Computed values

formula  symmetry  theory  remark  c44 [GPa]  Poisson's ratio (Voigt–Reuss–Hill average)  polycrystalline longitudinal sound velocity [km s⁻¹]  transverse acoustic velocity vT in polycrystalline form [km s⁻¹]  θD^el [K]
CuInSn2P4  I-4  PBE  doubtful  47.29  0.259  4.888  2.788  318.0
cubic copper germanide  No. 221  PBEsol  -  59.45  0.351  4.904  2.352  340.7